ordered PbS0.5Se0.5 [No. 123], (001) biaxial strain, ε∥ = +2.4%, ε⊥ = 0 by DFT (PBE) → mean NN distance 3.057 Å, minimum first-shell coordination distance d_min of Pb 3.057 Å, maximum first-shell bond length around lead 3.133 Å
SrAg2Al2 [No. 139], using the SrAg2Sn2 cell parameters by DFT-LDA → mean NN distance 2.843 Å, ⟨dNN⟩ (Al site, 5-fold coordination) 2.721 Å
MoPBr [P-6m2], on the lattice of MoAsBr by PBE+D3(BJ) → mean NN distance 2.561 Å, ⟨dNN⟩ (P site, 3-fold coordination) 2.473 Å
silver indium oxide [No. 63], using the AgFeO2 cell parameters by DFT (PBE) → mean NN distance 2.018 Å, ⟨dNN⟩ (In site, 6-fold coordination) 2.096 Å
niobium diselenide, sheet, uniaxial ΔL/L0 = +1.2% along the in-plane direction orthogonal to a shortest lattice vector by DFT (PBEsol) → mean NN distance 2.585 Å, height difference Δz between the highest and lowest atoms 3.332 Å, minimum first-shell coordination distance d_min of Nb 2.585 Å, maximum first-shell bond length around niobium 2.595 Å, in-plane strain perpendicular to the loading direction -0.423 %
Al2InGaO6 [R3], on the lattice of Sc2InGaO6 by DFT (PBEsol) → mean NN distance 1.996 Å, ⟨dNN⟩ (Al site, 6-fold coordination) 2.043 Å
Ga3Al2InSb6 [No. 8], under uniaxial strain of +1.6% in the [100] direction, other dimensions fixed by DFT (PBEsol) → mean NN distance 2.837 Å, minimum first-shell coordination distance d_min of In 2.989 Å, maximum first-shell bond length around indium 3.342 Å
cubic BaTiO3 [Pm-3m], +3.38% shear strain between [001] and [110] by DFT (PBE) → mean NN distance 2.168 Å, minimum first-shell coordination distance d_min of Ti 2.008 Å, maximum first-shell bond length around titanium 2.008 Å